Simulation summary

Compound	Symmetry	System	Method	Work function [eV]
YPt2Sn	-	(10-10)-oriented slab, about 12 Å thick, with palladium in place of the outermost platinum	HSE	3.4
CaCu2O3	Pmmn	(100) surface, 6.1 Å film	r²SCAN	3.9
ZrCuGa	Pnma	(010) surface plane, 4.1 Å thick	GGA-PBEsol	4.4
PdPtGe	P63mc	(10-10) surface plane, 7.1 Å thick	HSE	4.5